DFT results

rocksalt table salt in Fm3̄m, no. 225, pressurized to 2 GPa by HSE06@PBE → calculated minimum vertical band gap 6.775 eV; vs experimental value: NaCl (NaCl structure, Fm-3m) at ambient pressure: band gap 8.5 eV (approximate value)
hafnium zirconium titanium nitride (Hf₂ZrTiN₄) in I4/mmm, no. 139 by PET-OMat-S (machine-learned potential) → average volume per atom 11.3 Å^3/atom